DFT results

Q: What does DFT-r2SCAN give for Mg at the Σ27 (115)[1-10] symmetric tilt grain boundary in fcc Cu (substituting for Cu 1.0 Å from the boundary plane, one solute atom per 1.00 nm²) (remark: this method missed its lab check)?
A: The impurity segregation energy with respect to the substitutional position in bulk Cu (negative = attractive) is -0.27 eV.